Au3Cd (Pm-3m) by RPBE (remark: not checked against measurements) => electron-phonon coupling constant λ 0.396, transport electron-phonon coupling constant λ_tr 0.432, logarithmic average phonon energy ω_log 6.50 meV
a-Si3N4 with 4.3 NH2/nm² and 4.3 NH/nm², (1,3-cyclohexadiene)(p-cymene)ruthenium adsorbed, supercell area of 1.16 nm² by transition-state theory on HSE06-D3(BJ)//r2SCAN+rVV10 (remark: not checked against measurements; one patch of a glass that a learned potential made; the slab has a lower form) => Arrhenius activation energy of molecular desorption (250 °C) 1.05 eV, log10 of the rate constant of molecular desorption in s⁻¹ (150 °C) 5.7, log10 of the rate constant of molecular desorption in s⁻¹ (250 °C) 8.2, log10 of the rate constant of molecular desorption in s⁻¹ (350 °C) 9.8, log10 of the rate constant of molecular desorption in s⁻¹ (450 °C) 10.9
adsorbate-free Si0.5Ge0.5(100) with p(2×2) dimer buckling, reaction Ge2H6 → GeH2(GeH3)* + H*, 1.22 nm² surface unit cell, gas-phase pressure of 10 Pa by transition-state theory on HSE06-D3(BJ)//r2SCAN+rVV10 (remark: r2SCAN+rVV10 missed its lab check on sticking probabilities; a lower path may exist; one random arrangement of the alloy) => Arrhenius activation energy of the reaction from the adsorbed state (250 °C) 0.30 eV, log10 of the rate constant of the reaction from the adsorbed state in s⁻¹ (250 °C) 8.8, log10 of the reverse rate constant in s⁻¹ (250 °C) -3.6, log10 of the forward rate per site in s⁻¹, ignoring the reverse reaction (250 °C) 4.2
Si(100)-p(2×2) (clean, buckled dimers), O atom (bonded to C, and to Si of the surface; O-C 1.20 Å, O-surface Si 1.95 Å) of intact adsorbed W(CO)6, θ = 0.85 nm⁻² by r2SCAN+rVV10 (remark: at best metastable, as a reacted form is lower) => height above the adsorbate-free surface's top heavy atom 1.3 Å
TiN(111) with a full O layer on the sites of the next N layer and one third of the O terminated by H, versus amorphous SiO2 (4.1 OH/nm²), initial uptake of (ethylcyclopentadienyl)(pyrrolyl)ruthenium with no inhibitor, P_prec = 10 Pa by transition-state theory on rev-vdW-DF2//r2SCAN+rVV10 (no better than guessing on published processes) (remark: this method missed its lab check on sticking probabilities; first steps on ideal surfaces, not a film's selectivity; one patch of a glass that a learned potential made; the slab has a lower form; this approach missed its lab check on selectivity; uptake on SiO2 is rough; uptake on oxidised TiN may be too high) => log10 of the uptake rate on oxidised TiN over that on SiO2 (250 °C) -4.1, log10 of the uptake rate on oxidised TiN over that on SiO2 (350 °C) -4.2
protonolysis reaction SiCl(CH3)3(g) + N2H4(g) → Si(CH3)3(NHNH2)(g) + HCl(g) by ωB97X-D3(BJ) => Si-N distance (new bond in the first product) 1.74 Å, Si-N Mayer bond order (new bond in the first product) 1.11, Hirshfeld charge on the Si in the first product 0.41 e, H-Cl distance (new bond in the second product) 1.28 Å, H-Cl Mayer bond order (new bond in the second product) 0.99
AlN(10-10) with 1 ML NH2 atop surface Al and 1 ML H atop surface N (one per site), band of the antisymmetric deformation of CH3 bonded to N (12 modes per cell) at the reacting site after the step N-H* + Hf(NMe2)4 → N-Hf(NMe2)3* + HNMe2, simulation cell of 0.9 nm² by r2SCAN+rVV10 (remark: noisy force constants; the product may have lower forms) => harmonic wavenumber (intensity-weighted mean) 1473 cm-1, harmonic wavenumber with D in place of H 1062 cm-1
Zn-doped rocksalt Al0.75Sc0.25N with 12.5% cation substitution and charge-compensating vacancies on 4.17% of the nitrogen sites, σ = 0, single SQS configuration, Al30Sc12Zn6N46 by r2SCAN meta-GGA (remark: the same calculation in HSE06 missed its lab check) => computed band gap (counting any defect levels) 1.37 eV
polar o-phase (Pca21) ZrO2 (011) film with 8 layers of metal ions and vacuum on both sides, polar c axis, 1 O replaced by NH per 38 Å² cell on each surface, faces labeled by the as-cut polarization by r2SCAN+rVV10 (remark: not checked against measurements; the film left that phase as it relaxed, and what it became depends on the search; sensitive to the arrangement of H) => vacuum level at the polarization's positive face minus that at its negative face 0.00 eV
N-containing Σ7 (0001) CSL twist boundary in hcp Ru, segregant areal density 0.75 nm^-2 by RPBE (remark: the same calculation in r2SCAN missed its lab check) => segregation energy from its most stable site in bulk Ru (negative if bound) (most stable site) -1.38 eV
amorphous HfO2 on amorphous InGaZnO4, In atom (bonded to 5 O at 2.06 to 2.28 Å; 4.1 Å from the defect's centre; 2.5 Å into the amorphous InGaZnO4 from the interface) at an O vacancy with added H (charge +3; 0.2 Å into the amorphous InGaZnO4 from the interface) in a stack by PBEsol ΔSCF on HSE06 geometries (remark: atoms' shifts narrowly missed their lab check; one small model of the interface; includes a wider rearrangement of the stack; atoms move off their sites; the passivant doesn't stay bonded at the defect) => core-level In 3d binding-energy shift (relative to the same atom without the defect) 0.19 eV, initial-state part of the In 3d shift (relative to the same atom without the defect) 0.15 eV, final-state (screening) part of the In 3d shift (relative to the same atom without the defect) 0.04 eV
isolated neutral Ca–Ge atom pair, lowest electronic state found, relative to the separated-atom limit by scalar-relativistic PBE0 (remark: not checked against measurements) => interaction energy (1.1 Å apart) 69.82 eV, interaction energy (1.2 Å apart) 45.98 eV, interaction energy (1.3 Å apart) 30.44 eV, interaction energy (1.4 Å apart) 20.33 eV, interaction energy (1.5 Å apart) 13.70 eV, interaction energy (1.6 Å apart) 9.286 eV
the gas-phase reaction Si(CH3)3(OCH3) + Si(OH)(CH3)(OSiH3)2 → Si(CH3)(OSiH3)2(OSi(CH3)3) + CH3OH, second reactant: a molecular model of a silanol beside a methyl; surface modeled: a low-k organosilicate by ωB97X-D3(BJ) => activation entropy at 298 K and 1 bar (from separated reactants, singlet path) -221.2 J/(mol K), zero-point contribution to the activation enthalpy (from separated reactants, singlet path) 5.4 kJ/mol
densified non-crystalline SiO2, reaction Si-O + H2O → Si-OH + H-O of one molecule with one Si-O bond, single typical site: bond length 1.62 Å, Si under attack with 4 O neighbors, departing O with 2 Si neighbors and a bond angle of 137° by r2SCAN+rVV10 (remark: the glass is a bond-switching model; other bonds change too; the attacked bond doesn't fully break) => zero-point correction to the reaction energy (from the free gas and the empty glass) 0.13 eV
cubic Co (Fm-3m), free-standing (100) slab, 0.69 nm thick,, 4-layer slab by GGA-PBEsol (remark: not checked against measurements) => excess energy over the bulk crystal (0 K) 0.550 eV/atom, excess energy per nominal surface area (0 K) 2.94 J/m²
3C-SiC (F-43m), C self-interstitial (C_{i}), 3C polytype, charge +1, spin 1/2, about D2 symmetry, nucleus: Si with 4 C at 1.87 to 1.89 Å, 7.35 Å from the atom with the most spin, mean of 4 alike by PBEsol on HSE06 geometries => net spin on the atom (in its Voronoi cell) 0.003 electrons
HBr on aminated m-HfO2(001) with 3.8 nm⁻² of bridging NH2 and 3.8 nm⁻² of bridging OH, intact molecule, surface coverage 0.95 nm^-2 by rev-vdW-DF2//r2SCAN+rVV10 (remark: not checked against measurements; the surface is metastable, as it has a lower form; at best metastable, as a reacted form is lower in r2SCAN+rVV10) => adsorption energy (negative if bound) -0.29 eV
single Ru adatom on Ga-substituted Cu(111) (Ga in 1/4 of the top layer) by GGA-PBEsol (remark: the same calculation in r2SCAN+rVV10 missed its lab check on metal adatoms; the added element's arrangement is assumed) => adsorption energy from the free atom (negative if bound) -4.228 eV
the gas-phase dissociative electron attachment e⁻ + SnH3(OMe) → SnH2(OMe)⁻ + H by r2SCAN-D4//ωB97X-D3(BJ) (remark: not checked against measurements) => thermochemical threshold energy at 0 K 0.87 eV
NiAl(110) with 9.7 fluorine atoms per square nanometre on the terrace, etch step *NiF + *F → NiF2(g) (the Ni is an adatom, and takes F from the terrace), cell area 0.92 nm² by rev-vdW-DF2//r2SCAN+rVV10 (remark: not checked against measurements; other bonds change too; the open-shell product is less sure) => reaction energy (to the separated products) 3.16 eV, desorption energy of the gaseous product (from its lowest adsorbed form found) 3.14 eV
Ag (Fm-3m), interstitial F, under 1 bar each of HF and H2, if no compound forms by PBEsol on rescaled r2SCAN geometries (remark: not checked against measurements) => log10 of the solubility in F atoms per host atom (100 °C) -33.1, log10 of the solubility in F atoms per host atom (400 °C) -20.3, log10 of the solubility in F atoms per host atom (800 °C) -14.3
isolated neutral He–Ru atom pair, lowest-lying state found, central collision (b = 0), energy in the centre-of-mass frame by scalar-relativistic PBE0 (remark: not checked against measurements) => distance of closest approach (at 1000 eV) 0.2678 Å, distance of closest approach (at 3000 eV) 0.1505 Å
freestanding Hf0.5Zr0.5O2 membrane with (-111) faces and 5 cation layers, derived from the monoclinic P21/c polymorph, Hf and Zr occupying alternate planes, O adatoms in a peroxide configuration, 1 per side per 44 Å² surface cell by r2SCAN+rVV10 (remark: not checked against measurements) => mean bond length of peroxide O bound to 2 cations (at the face with the lower vacuum level) 2.23 Å, mean Bader charge of peroxide O bound to 2 cations (at the face with the lower vacuum level) -0.62 e, mean bond length of peroxide O bound to 3 cations (at the face with the lower vacuum level) 2.24 Å, mean Bader charge of peroxide O bound to 3 cations (at the face with the lower vacuum level) -0.79 e
the aqueous cleavage of the Ti-N bond of Ti(NH2)3-NHTi(NH2)3 (a cluster model of a nitrogen-rich nitride of Ti) by OH⁻, 3 further explicit waters, etchant at 1 mol/L, hydrolysis by PBE0-D3(BJ)/SMD//B3LYP-D4 (remark: this method missed its lab check; includes the metal's uptake of water; the metal may hold too few waters; forms with a further bridge, which can be much lower, were left out) => Gibbs energy of the reactant complex relative to the separated reactants (25 °C) -281.9 kJ/mol, Gibbs energy of the transition state relative to the separated reactants (Ti-N breaks, 25 °C) -257.1 kJ/mol, Gibbs energy of the product complex relative to the separated reactants (25 °C) -276.0 kJ/mol
InGaZnO4 (amorphous, bare surface), surface Ga atom (bonded to 3 O, and to C of the adsorbate; 1.8 Å below the adsorbate-free surface's top heavy atom) beside intact adsorbed C2H4, θ = 0.86 nm⁻² by r2SCAN ΔSCF on r2SCAN+rVV10 geometries (remark: its lab check passed, but had no case like this; one small patch, and a learned potential made the glass; its calibration, in a metal, may not carry over; a bond of the surface opens) => core-level Ga 2p3/2 binding energy (from the vacuum level of the adsorbate-free surface, calibrated to one measured line) 1122.69 eV
adlayer of atomic Mo on Mo/N-terminated β-Mo2N(001), A = 1.08 nm² by RPBE//rev-vdW-DF2 (remark: not checked against measurements; at best metastable in rev-vdW-DF2; lies above a mixture of thinner and denser layers in rev-vdW-DF2) => mean formation energy per adsorbate (11.1 per nm², against Mo(s)) 0.94 eV
intermediate species in the vapor-phase ligand exchange of SiBr4 with AlH(CH3)2 producing SiHBr3 and Al(CH3)2Br, spin multiplicity 1, containing both the breaking and the forming bonds by ωB97X-D3(BJ) => entropy at 298 K and 1 bar relative to the separated reactants -164.6 J/(mol K), Si-Al distance (additional bond between the two reactants) 2.91 Å, Si-Al Mayer bond order (additional bond between the two reactants) 0.15, total Hirshfeld charge on the first reactant's atoms -0.04 e
SiHCH3(a) → SiCH3(a) + H(a) on the Mo(110) facet by RPBE//rev-vdW-DF2 (remark: not checked against measurements) => reaction energy (each species adsorbed separately) -0.37 eV
gaseous CH3NHCN by PBE0-D3(BJ) => C-H distance 1.09 Å, shortest C-N distance 1.160 Å, longest C-N distance 1.46 Å, N-H distance 1.01 Å
antiparallel bilayer of PtS2 on HfS2 in AbC CbA stacking, stacking written from the bottom layer up, anion sites capitalized, lattice mismatch fully accommodated by strain by DFT-LDA (remark: not checked against measurements) => energy relative to AbC AcB stacking 71.89 meV per unit cell, interlayer spacing between the facing atomic planes 3.455 Å, electrostatic potential step (vacuum above minus below) 183.8 mV
amorphous oxide with a metal composition of In:Ga:Zn = 1:4:1, O atom (bonded to 2 Ga and 1 Zn; 2.93 Å from the defect) at an O vacancy holding one H (charge +1; as H on metal; the missing O was bonded to 3 Ga; nearest metals Ga at 1.8 Å, Ga at 2.3 Å, Ga at 2.8 Å, Ga at 3.0 Å and Ga at 3.1 Å) by HSE06 on r2SCAN geometries (remark: such values missed their lab check; a learned potential made the glass) => quadrupole coupling C_Q of ¹⁷O 4.00 MHz
surface reaction SiCl3CH3_ads → SiCl2CH3_ads + Cl_ads on NiSi(111), Ni/Si termination by RPBE//rev-vdW-DF2 (remark: not checked against measurements) => reaction energy (each species adsorbed separately) -1.11 eV